DFT results

compound & space group & case & functional & result \\
\hline
IGZO (InGaZnO$_{4}$) & P2/m & Ga on the Zn site adjacent to Li replacing Zn, row-ordered Ga/Zn, q = +1, S = 1/2, approximately C1 symmetry & DD-PBE0 on HSE06 geometries & spin population summed over all Ga atoms -0.02 electrons; spin population summed over all In atoms 0.00 electrons; spin population summed over all Li atoms 0.00 electrons; spin population summed over all O atoms 1.02 electrons; spin population summed over all Zn atoms 0.00 electrons \\
hexagonal gallium nitride & - & Sn replacing Ga adjacent to a missing N atom, charge state +1, total spin 1/2, approximate point group C1 & PBEsol on HSE06 geometries & spin population summed over all Ga atoms 0.49 electrons; spin population summed over all N atoms 0.39 electrons; spin population summed over all Sn atoms 0.12 electrons \\
monoclinic gallium(III) oxide & - & Os replacing Ga, charge +1, spin 1, on the Ga site with 6 O at a mean 2.00 Å, about Cs symmetry & HSE06 & spin population summed over all Ga atoms 0.04 electrons; spin population summed over all O atoms 0.46 electrons; spin population summed over all Os atoms 1.50 electrons \\
zinc-blende gallium phosphide & F-43m & Sn replacing P, charge state 0, total spin 1/2, approximate point group C1 & r²SCAN on HSE06 geometries & spin population summed over all Ga atoms 0.30 electrons; spin population summed over all P atoms 0.44 electrons; spin population summed over all Sn atoms 0.26 electrons \\